Sc3In2AlN6 (space group Cm) | GGA-PBEsol | electron band mass: 0.51 m_0
TaWMo2Se8 (space group P-6m2) | GFN1-xTB (tight binding) | electronic density of states near the Fermi level (within about 0.4 eV): 0.292 states/eV per atom
Mn5Co3Pt2 (space group P4/mmm) | GGA-PBE | formation energy: -0.11 eV atom⁻¹
Ga4AsSb3 (space group Amm2), uniaxially strained by -0.5% along [010] | GGA-PBE | length of lattice vector a: 4.319 angstrom | b-axis length: 8.592 angstrom | unit cell dimension c: 12.22 angstrom | crystal density: 5.268 g/cm^3 | mean nearest-neighbour (NN) spacing: 2.593 angstrom | minimum first-shell distance around As: 2.534 angstrom
YFe3 (space group R-3m), under biaxial strain of -2.4% in the (0001) plane, other dimensions fixed | GGA-PBE | mean nearest-neighbour (NN) spacing: 2.545 angstrom | minimum first-shell distance around Fe: 2.424 angstrom | longest Fe–X distance (X = first-shell neighbor): 2.519 angstrom
PbSnO2 (space group P4mm), uniaxially strained by +0.5% along [110] | RPBE | calculated minimum direct band gap: 1.877 eV
Sn2Ge5Si (space group P3m1) | MACE-MPA-0 (machine-learned potential) | formation energy: 0.05 eV atom⁻¹
Sc8AlInN10 (space group R-3m), at a pressure of 6 GPa | HSE | calculated E_g: 1.12 eV
GaAl2P2As (space group Imm2) | GGA-PBE | mean atomic volume: 21.7 A^3/atom
ScCu3In2O6 (space group C2/m), +1.6% biaxial strain in the (001) plane, other dimensions held | GGA-PBEsol (remark: doubtful) | directional harmonic mean hole mass ⟨1/m_h*⟩⁻¹: 2.699 m_0 | elastic strain energy: 4.799 meV atom⁻¹
In2AlN2As (space group Pm) | revPBE | electronic density of states near the Fermi level (within about 0.4 eV): 0.109 states/eV per atom
CoFe (space group Pm-3m) | SCAN | net spin moment: 2.40 μB/atom; vs expt.: saturation moment per atom 2.5 μB (0 K)